[GGA-PBEsol] Ni_Al substitutional defect at the coincidence interface between Al₃Sc(111) and O-terminated SiO₂(0001) (α-quartz), one solute atom per 0.87 nm², matched at 3:4 surface cells, rotated by 30°, SiO2 strained by 1.7% and 1.7% (remark: not checked against measurements; an idealized interface, with no sites tried inside the SiO2; the partner has distorted; a lower structure may exist; the solute relaxes over 1 Å off that site): segregation energy at the most stable site, relative to a substitutional site in bulk Al₃Sc (negative = favorable segregation) = -1.03 eV
[PBEsol on rescaled r2SCAN geometries (VASP)] CdSe [P63mc], Mg on Cd's site at the I2 stacking fault on (0001), charge 0 (remark: not checked against measurements): segregation energy at the site closest to the fault plane (negative = bound) = 0.009 eV, minimum segregation energy among sites near the fault, negative if attractive = 0.003 eV
[PBEsol on HSE06 geometries] alpha-aluminium oxide [R3̄c, No. 167], nickel-on-aluminum substitution, charge -2, spin 1/2, about C1 symmetry, nucleus: O with 3 Al at 1.78 to 1.86 Å and 1 Ni at 1.98 Å, 1.98 Å from the atom with the most spin: Fermi contact hyperfine coupling a_iso of ¹⁷O = -10.2 MHz, anisotropic ¹⁷O hyperfine coupling constant b (A∥ = a + 2b) = -3.46 MHz, eQV_zz/h at the ¹⁷O nucleus = 1.84 MHz, net spin within the atom's Voronoi cell = 0.013 electrons
[PBE0-D3(BJ) on r2SCAN+rVV10 geometries] normal-density amorphous SiO₂ generated by bond switching, reaction Si-O + HCl → Si-Cl + H-O of one molecule with one Si-O bond, at one 1.62 Å bond picked for a low transition state, with the attacked Si bonded to 4 O, and the leaving O to 2 Si at an angle of 122° to the bond (remark: the same calculation in r2SCAN+rVV10 missed its lab check on reaction energies; the glass is a bond-switching model; the attacked bond doesn't fully break): overall reaction energy from the free gas molecule and guest-free glass to the product (negative if downhill) = 0.21 eV